compound & system & functional & remark & base-10 logarithm of the unimolecular rate constant from the adsorbed state in s⁻¹ at 250 °C \\
\hline
bare copper(111) & reaction Hf(MeCp)2Me(OMe) → Hf(MeCp)2(OMe)* + Me* (Hf(MeCp)2Me(OMe) = methoxo(methyl)bis(methylcyclopentadienyl)hafnium) at a full inhibitor layer of acetic acid (bound by AcOH → C2H3O2* + ½ H2; 6.7 per nm²), A = 1.48 nm², P = 10 Pa & transition-state theory on rev-vdW-DF2//r2SCAN+rVV10 & not checked against measurements; a higher saddle may lie on the way; a lower path may exist; an unconfirmed saddle; its electronic state is in doubt; the inhibitors move aside, over an unknown barrier; with estimated vibrations & -14.9 \\